Simulation summary

formula  space group  functional  ion-clamped dielectric constant (r²SCAN)
Sb2AsSe2  C2/m  r2SCAN meta-GGA  18.61
Ca3PdP2  Pnma, no. 62  r2SCAN meta-GGA  11.25